At the r²SCAN level, bismuth oxyfluoride (BiOF) (Fddd, No. 70) shows an E − E(P4/nmm) of 37.25 meV per atom.
At the LDA level, tin monoxide (SnO) (P63mc, No. 186) (remark: doubtful: it includes the strain energy of another functional's geometry) shows an E − E(P4/nmm) of 481.4 meV per atom.
At the rSCAN level, WO3 (Pm-3m) (remark: doubtful: it includes the strain energy of another functional's geometry) shows an E − E(P4/nmm) of 37.05 meV per atom.
At the rVV10 level, WS3 (P4/ncc) (remark: doubtful: it includes the strain energy of another functional's geometry) shows an E − E(P4/nmm) of -237.6 meV per atom.